DFT results

BaH₂TeO₂F₄ (Pmn2₁), (100) face, 4.1 Å film
functional: r2SCAN+D3(BJ)-ATM
electron affinity: 1.43 eV

TlO₃Cl (R3m), (112̄0) face, 11.9 Å film
functional: GAM
electron affinity: 2.32 eV

CsC (Pnma), (010) face, 7.4 Å film
functional: PBEsol
remark: doubtful: the cells may differ in a second way, such as a distortion that only some of them made, so their differences needn't come from the stated change
electron affinity: 0.78 eV

Fr2TaOCl5 (I4mm), (100) surface, 3.5 Å film
functional: r2SCAN+D3(BJ)-ATM
electron affinity: 3.40 eV